First-principles data

orthorhombic ditungsten carbide, (001) facet, 7.8 Å thick film; PBEsol; nearest-neighbor distance averaged over all atoms: 2.075 Å; film thickness t from the outermost nuclear positions: 6.351 Å; shortest interatomic contact: 2.058 Å